crystal, symmetry, functional, remark, result
C7H7CaNO6, C2/c, r2SCAN+rVV10, -, rate of change of the band gap with pressure -108 meV/GPa; calculated bandgap volume deformation potential αV 1.69 eV; calculated slope of the minimum direct gap vs. ln(V/V0) 1.33 eV; bulk modulus (K) 15.6 GPa
Sc4SeS5, C2/m, HSE06, -, calculated min. direct gap 0.99 eV; calculated energy gap including spin-orbit interaction 0.96 eV
LaNiIrO6, P312, r2SCAN+U, elastically unstable, D_calc 6.89 g/cm³
CuCo2(AsO4)2, P-1, r2SCAN+U, -, energy above the ground-state hull 0.0 meV per atom; D_calc 4.87 g/cm³
Fe3Co2, P4/mmm, r2SCAN, -, interband part of Im ε(ω) at a photon energy of 0.5 eV 30; interband part of Im ε(ω) at a photon energy of 0.75 eV 26; interband part of Im ε(ω) at a photon energy of 1 eV 19; interband part of Im ε(ω) at a photon energy of 1.25 eV 18; interband part of Im ε(ω) at a photon energy of 1.5 eV 22; interband part of Im ε(ω) at a photon energy of 2 eV 18
Fe4O2(O3)(AsO4)3(O2)2, Cmm2, r2SCAN+U, -, per-atom electron population of the occupied Fe(3d) states 5.7; barycentre of the filled part of the Fe 3d band referenced to the valence band edge Ev -5.38 eV; per-atom electron population of the occupied As(4s) states 0.5; barycentre of the filled part of the As 4s band referenced to the valence band edge Ev -8.96 eV; per-atom electron population of the occupied As(4p) states 1.1; barycentre of the filled part of the As 4p band referenced to the valence band edge Ev -4.86 eV
VW8Mo4, R-3m, r2SCAN, -, "CIELAB lightness L* 80; CIELAB a* (+ red, − green) 2; CIE b* 2; CIE 1976 a,b chroma 3"
Sr2H3F, Pmc21, r2SCAN, -, mh* along a 2.6 mₑ; hole effective mass along [010] 5.6 mₑ; hole effective mass along the c axis 10 mₑ
FeCoAlB2, Amm2, r2SCAN, "metallic, and in good metals electrons carry most of the heat", Pugh's ratio B/G 1.62; P-wave velocity VP 8.10 km/s; S-wave velocity VS 4.72 km/s; average elastic wave velocity vm 5.23 km/s; characteristic Debye temperature Θ 750 K; amorphous limit of the lattice thermal conductivity 2.3 W/m-K
Ag8Au4Ge, Pm, r2SCAN, -, per-atom electron population of the occupied Ge(4p) states 3.0; Ge 4p-band center vs. EF (occupied states) -3.82 eV
Cd2GeBr6, P-31m, r2SCAN+rVV10, -, per-atom electron population of the occupied Cd(4d) states 10; barycentre of the filled part of the Cd 4d band referenced to the valence band edge Ev -8.00 eV; per-atom electron population of the occupied Ge(4s) states 2.0; barycentre of the filled part of the Ge 4s band referenced to the valence band edge Ev -6.15 eV; per-atom electron population of the occupied Ge(4p) states 1.7; per-atom electron population of the occupied Br(4p) states 5.5
BaLaPd2, P21/m, r2SCAN, -, nearest-neighbour Pd–Pd distance 2.99 Å; shortest La–Pd bond length 3.00 Å; shortest Ba–Pd bond length 3.35 Å
HfAg9, C2/m, r2SCAN, -, D(EF) with spin-orbit interaction 0.38 per eV per atom
KErP2S7, P21/c, HSE06, 4f levels left out, calculated min. direct gap 3.77 eV
Li2PuCl6, P42/mnm, r2SCAN+U, -, magnetization 0.21 T
Ag2AuBi, P4/mmm, r2SCAN, -, worst-axis resistivity scaling figure of merit ρ0 × λ 12.1 ×10⁻¹⁶ Ω m²